First-principles data

## OH-terminated SiO2(101) (α-cristobalite, single silanols, 4.9 OH nm⁻²), etch step (*O)2Si(OH)2 + H2O(g) → (*O)Si(OH)3 + *OH (H2O breaking the Si-O back bond, with a neighbouring group of the surface as the proton's relay; once the site has reacted with 1 H2O), supercell cross-section 1.63 nm²
r²SCAN+rVV10 results
remark: the product has a lower form
calculated electronic gap of the thin slab model with surface-bound products, counting surface states: 6.45 eV

## F-Si(100) surface (2×1, 1 F on each dimer atom), etch step (*Si)2(*SiF)Si• + Br2(g) → (*Si)2(*SiF)SiBr + Br(g) (the dangling bond taking Br from Br2), supercell cross-section 1.18 nm²
r²SCAN+rVV10 results
remark: its k-points omit Γ, so the gap may be too wide
calculated initial thin-slab band gap including surface states: 1.09 eV

## β-Si3N4(0001) with 6.0 NH2 and 6.0 NH per nm², etch step (*N)2(*NH)Sn(NH2) + HCl(g) → (*N)2(*NH)SnCl + NH3(g) (HCl replacing NH2; Sn in place of the reacting Si atom), 1.50 nm² cell
r²SCAN+rVV10 results
remark: the saddle covers only a later part of the step
calculated thin-slab band gap including surface states at the transition state: 2.25 eV